Calculated properties

When TlTmSe2 (R-3m) is calculated with HSE06, the thermoelectric power of the undoped crystal at 900 K is 363 μV/K. We ran r²SCAN with spin–orbit coupling on ZrTi2N4 (Cmcm) (remark: The undoped crystal's own electrons and holes change the coefficient by 10 μV/K or more up to 10²¹ per cm³ at 300 K, up to 10²¹ at 600 K and up to 10²¹ at 900 K, and the second set's often at heavier doping and lower temperature too. Those values hang on the overlap, and on giving electrons and holes the same relaxation time. r2SCAN can close a real gap. HSE06 gives these bands no gap) and found that its thermopower S (undoped, c direction, 300 K) is 19 μV/K, its thermopower S (undoped, c direction, 600 K) is 33 μV/K and its thermopower S (undoped, c direction, 900 K) is 41 μV/K. We ran HSE06 with spin–orbit coupling on BaSn3Te4 (Cmmm) and found that its thermopower S (undoped, c direction, 300 K) is 351 μV/K, its thermopower S (undoped, c direction, 600 K) is 152 μV/K and its thermopower S (undoped, c direction, 900 K) is 25 μV/K. When Ag2CuSbS4 (I-42m) is calculated with r²SCAN with spin–orbit coupling (remark: The undoped crystal's own electrons and holes change the coefficient by 10 μV/K or more up to 10¹⁹ per cm³ at 300 K, up to 10²⁰ at 600 K and up to 10²⁰ at 900 K, and the second set's often at heavier doping and lower temperature too. Those values, of which some even have their sign reversed, hang on the gap, and on giving electrons and holes the same relaxation time. r2SCAN usually makes a gap too narrow. HSE06 gives these bands a gap of 0.68 eV), the thermoelectric power of the undoped crystal at 300 K is -59 μV/K, the thermoelectric power of the undoped crystal at 600 K is -59 μV/K and the thermoelectric power of the undoped crystal at 900 K is -61 μV/K. When Rb2TeI6 (Fm-3m) is calculated with HSE06 with spin–orbit coupling, the thermoelectric power of the undoped crystal at 900 K is -650 μV/K. When Sn2P2Se6 (P21/c) is calculated with HSE06 with spin–orbit coupling, the thermoelectric power of the undoped crystal along its lowest-resistivity direction at 900 K is -650 μV/K, the Seebeck coefficient α without doping (second most conductive axis, T = 900 K) is 136 μV/K and the zero-doping Seebeck coefficient at 900 K in the third most conductive principal direction is -462 μV/K. When CdZnO2 (Pmn21) is calculated with r²SCAN with spin–orbit coupling (remark: The undoped crystal's own electrons and holes change the coefficient by 10 μV/K or more up to 10¹⁹ per cm³ at 600 K and up to 10²⁰ at 900 K, and the second set's often at heavier doping and lower temperature too. Those values, of which some even have their sign reversed, hang on the gap, and on giving electrons and holes the same relaxation time. r2SCAN usually makes a gap too narrow. HSE06 gives these bands a gap of 1.47 eV), the thermopower S (undoped, c direction, 300 K) is -523 μV/K, the thermopower S (undoped, c direction, 600 K) is -246 μV/K and the thermopower S (undoped, c direction, 900 K) is -164 μV/K. When ZnSnAs2 (P-4m2) is calculated with HSE06 with spin–orbit coupling, the thermoelectric power of the undoped crystal at 300 K is -523 μV/K, the thermoelectric power of the undoped crystal at 600 K is -293 μV/K and the thermoelectric power of the undoped crystal at 900 K is -202 μV/K. We ran HSE06 with spin–orbit coupling on AgSn2As3 (Cc) and found that its thermoelectric power of the undoped crystal along its lowest-resistivity direction at 300 K is 12 μV/K, its thermoelectric power of the undoped crystal along its lowest-resistivity direction at 600 K is 8 μV/K, its thermoelectric power of the undoped crystal along its lowest-resistivity direction at 900 K is -5 μV/K, its Seebeck coefficient α without doping (second most conductive axis, T = 300 K) is -3 μV/K, its Seebeck coefficient α without doping (second most conductive axis, T = 600 K) is -58 μV/K and its Seebeck coefficient α without doping (second most conductive axis, T = 900 K) is -147 μV/K. We ran r²SCAN with spin–orbit coupling on Pt5InP (P4/mmm) (remark: The undoped crystal's own electrons and holes change the coefficient by 10 μV/K or more up to 10²⁰ per cm³ at 300 K, up to 10²¹ at 600 K and up to 10²¹ at 900 K, and the second set's often at heavier doping and lower temperature too. Those values, of which some even have their sign reversed, hang on the overlap, and on giving electrons and holes the same relaxation time. r2SCAN can close a real gap. HSE06 gives these bands no gap) and found that its thermoelectric power of the undoped crystal at 300 K is 0 μV/K, its thermoelectric power of the undoped crystal at 600 K is -3 μV/K and its thermoelectric power of the undoped crystal at 900 K is -7 μV/K. When LaYO2 (R-3m) is calculated with r²SCAN with spin–orbit coupling (remark: The undoped crystal's own electrons and holes change the coefficient by 10 μV/K or more up to 10²⁰ per cm³ at 300 K, up to 10²¹ at 600 K and up to 10²¹ at 900 K, and the second set's often at heavier doping and lower temperature too. Those values, of which some even have their sign reversed, hang on the overlap, and on giving electrons and holes the same relaxation time. r2SCAN can close a real gap. HSE06 gives these bands no gap), the thermoelectric power of the undoped crystal at 300 K is -13 μV/K, the thermoelectric power of the undoped crystal at 600 K is -18 μV/K and the thermoelectric power of the undoped crystal at 900 K is -16 μV/K. We ran r²SCAN with spin–orbit coupling on Cu2C3N3H3I2 (Cmc21) (remark: The undoped crystal's own electrons and holes change the coefficient by 10 μV/K or more up to 10¹⁹ per cm³ at 900 K, and the second set's often at heavier doping and lower temperature too. Those values hang on the gap, and on giving electrons and holes the same relaxation time. r2SCAN usually makes a gap too narrow. HSE06 gives these bands a gap of 2.00 eV) and found that its thermoelectric power of the undoped crystal at 600 K is 364 μV/K and its thermoelectric power of the undoped crystal at 900 K is 319 μV/K. We ran r²SCAN with spin–orbit coupling on LuCuSn (P63mc) (remark: The undoped crystal's own electrons and holes change the coefficient by 10 μV/K or more up to 10²¹ per cm³ at 300 K, up to 10²¹ at 600 K and up to 10²¹ at 900 K, and the second set's often at heavier doping and lower temperature too. Those values, of which some even have their sign reversed, hang on the overlap, and on giving electrons and holes the same relaxation time. r2SCAN can close a real gap. HSE06 gives these bands no gap) and found that its thermoelectric power of the undoped crystal at 300 K is -11 μV/K, its thermoelectric power of the undoped crystal at 600 K is -22 μV/K and its thermoelectric power of the undoped crystal at 900 K is -29 μV/K. When SrAu2SnSe4 (I222) is calculated with r²SCAN with spin–orbit coupling (remark: The undoped crystal's own electrons and holes change the coefficient by 10 μV/K or more up to 10¹⁸ per cm³ at 900 K, and the second set's often at heavier doping and lower temperature too. Those values hang on the gap, and on giving electrons and holes the same relaxation time. r2SCAN usually makes a gap too narrow. HSE06 gives these bands a gap of 1.28 eV), the thermoelectric power of the undoped crystal at 600 K is -13 μV/K and the thermoelectric power of the undoped crystal at 900 K is 111 μV/K. We ran r²SCAN with spin–orbit coupling on Cu4SnP10 (R3m) (remark: The undoped crystal's own electrons and holes change the coefficient by 10 μV/K or more up to 10¹⁸ per cm³ at 600 K and up to 10¹⁹ at 900 K, and the second set's often at heavier doping and lower temperature too. Those values, of which some even have their sign reversed, hang on the gap, and on giving electrons and holes the same relaxation time. r2SCAN usually makes a gap too narrow. HSE06 gives these bands a gap of 1.04 eV) and found that its thermoelectric power of the undoped crystal at 300 K is -488 μV/K, its thermoelectric power of the undoped crystal at 600 K is -312 μV/K and its thermoelectric power of the undoped crystal at 900 K is -234 μV/K. We ran r²SCAN with spin–orbit coupling on Ta3B2 (P4/mbm) (remark: The undoped crystal's own electrons and holes change the coefficient by 10 μV/K or more up to 10²¹ per cm³ at 300 K, up to 10²¹ at 600 K and up to 10²¹ at 900 K, and the second set's often at heavier doping and lower temperature too. Those values hang on the overlap, and on giving electrons and holes the same relaxation time. r2SCAN can close a real gap) and found that its S_a (undoped, 300 K) is 3 μV/K, its S_a (undoped, 600 K) is 7 μV/K, its S_a (undoped, 900 K) is 11 μV/K, its thermopower S (undoped, c direction, 300 K) is 6 μV/K, its thermopower S (undoped, c direction, 600 K) is 14 μV/K and its thermopower S (undoped, c direction, 900 K) is 19 μV/K. When Cu2ZrTe2Se (C2/m) is calculated with r²SCAN with spin–orbit coupling (remark: The undoped crystal's own electrons and holes change the coefficient by 10 μV/K or more up to 10¹⁸ per cm³ at 300 K, up to 10¹⁹ at 600 K and up to 10²⁰ at 900 K, and the second set's often at heavier doping and lower temperature too. Those values hang on the gap, and on giving electrons and holes the same relaxation time. r2SCAN usually makes a gap too narrow. HSE06 gives these bands a gap of 0.60 eV), the zero-doping Seebeck coefficient at 300 K in the third most conductive principal direction is -82 μV/K, the zero-doping Seebeck coefficient at 600 K in the third most conductive principal direction is -89 μV/K and the zero-doping Seebeck coefficient at 900 K in the third most conductive principal direction is -57 μV/K. When Ag3InGa2Se6 (I-4) is calculated with HSE06 with spin–orbit coupling, the thermoelectric power of the undoped crystal at 900 K is -550 μV/K. We ran HSE06 with spin–orbit coupling on Rb2PtTe2 (Immm) and found that its thermoelectric power of the undoped crystal at 900 K is -369 μV/K. When Cu2CdSnTe3S (Cm) is calculated with HSE06 with spin–orbit coupling, the zero-doping Seebeck coefficient at 300 K in the third most conductive principal direction is -683 μV/K, the zero-doping Seebeck coefficient at 600 K in the third most conductive principal direction is -366 μV/K and the zero-doping Seebeck coefficient at 900 K in the third most conductive principal direction is -242 μV/K. When TaO2 (I41/a) is calculated with HSE06 with spin–orbit coupling, the thermoelectric power of the undoped crystal at 600 K is -704 μV/K and the thermoelectric power of the undoped crystal at 900 K is -518 μV/K. When MoP2 (Cmc21) is calculated with HSE06 with spin–orbit coupling, the thermopower S (undoped, c direction, 300 K) is 12 μV/K, the thermopower S (undoped, c direction, 600 K) is 15 μV/K and the thermopower S (undoped, c direction, 900 K) is 15 μV/K. We ran r²SCAN with spin–orbit coupling on zinc-blende InSb (F-43m) (remark: The undoped crystal's own electrons and holes change the coefficient by 10 μV/K or more up to 10¹⁹ per cm³ at 300 K, up to 10¹⁹ at 600 K and up to 10¹⁹ at 900 K, and the second set's often at heavier doping and lower temperature too. Those values, of which some even have their sign reversed, hang on the gap, and on giving electrons and holes the same relaxation time. r2SCAN can close a real gap. HSE06 gives these bands a gap of 0.12 eV) and found that its thermoelectric power of the undoped crystal at 300 K is -66 μV/K, its thermoelectric power of the undoped crystal at 600 K is -64 μV/K and its thermoelectric power of the undoped crystal at 900 K is -80 μV/K. We ran r²SCAN with spin–orbit coupling on Ba2P7Br (P21/m) and found that its thermoelectric power of the undoped crystal at 900 K is 121 μV/K.